Computed values

strontium hafnium zirconium oxide (Sr2HfZrO6) (P4/mmm) was studied in DFT-PBEsol, where its V/N equals 13.9 Å3/atom.

Experimentally, unstrained CoPd (phase not stated) has an ordered moment of 2 μB (for Co, neutron diffraction). Within DFT-PBE, CoPd (Pm) (+4.5% shear strain between [001] and [010]) is found to have a N(E) within ~0.2 eV of EF of 1.006 states/eV per atom, a near-EF spin polarization of -72.47 % and a maximum local spin moment of 1.925 μ_B.

Within revPBE+D3, Hg6S3Te2Se (P31m) is found to have a computed electronic band gap of 0.00 eV.

Within PET-MAD-S 1.6 (machine-learned potential), WSiC2 (P-4m2) is found to have a ΔEf of 0.36 eV atom⁻¹.